| formula | symmetry | method | net moment [μB/atom] |
|---|---|---|---|
| tetragonal Rh₃ScH₅ | P4̄2m | r2SCAN | 0.00 |
| trigonal Y₂GeI₂ | P3̄m1 | r2SCAN+rVV10 | 0.00 |